First-principles data

When the (0 1 0) face of Y2ScInN4 (C2/m) (thickness t = 6.7 Å) is calculated with r2SCAN+D3(BJ)-ATM, the electron affinity is 2.6 eV.
We ran HSE06 on the (1 0 0) face of ordered Sn0.5Ge0.5O2 (P-42_1m) (thickness t = 9.3 Å) and found that its electron affinity is 6.2 eV.
When the (010) surface of SrSO3 (P21/m) (7.9 Å film) is calculated with HSE06@PBE, the electron affinity is 1.4 eV.
We ran LDA on the (11-20) face of ordered ZnS0.5Se0.5 (R3m) (thickness t = 5.8 Å) and found that its electron affinity is 3.8 eV.
When a nanosheet of boron phosphide (P6_3/mmc) (2-layer stack) is calculated with r2SCAN, the electron affinity is 4.8 eV.
When the (1 1 0) face of tin disulfide (I-42d) (thickness t = 10.9 Å) is calculated with HSE06@PBE, the electron affinity is 4.8 eV. Measurements on SnS2 (P-3m1) find an electron affinity of 4.16 eV (single crystal, 300 K, slight surface contamination, possible band bending, XPS and IPES).
When the (11-20) surface of InScO3 (R3c) (8.2 Å film) is calculated with HSE06, the electron affinity is 4.2 eV.
We ran PBE+D3(BJ) on the (0 1 0) face of GeSi2N4 (P2_1/m) (thickness t = 5.9 Å) and found that its electron affinity is 4.7 eV.